Computed values

We ran vdW-DF2 on In5Sb3As2 (I-4m2) and found that its calculated band gap is 0.0 eV. In the lab, InAs0.4Sb0.6 (alloy, F-43m) shows an optical gap of 0.1 eV (298 K, approximate composition of gap minimum; may be raised by Moss-Burstein shift, optical absorption).
When rocksalt rubidium chloride is calculated with HSE06@PBE, the calculated band gap is 6.2 eV. In experiments on it, the band gap is 8.3 eV.
When Sc2Ta2Al3 (P6/mmm) (-0.5% biaxial strain in the (0001) plane) is calculated with r2SCAN, the calculated band gap is 0.0 eV.
When La2I3Br3 (P-6) is calculated with PBEsol, the calculated band gap is 2.6 eV.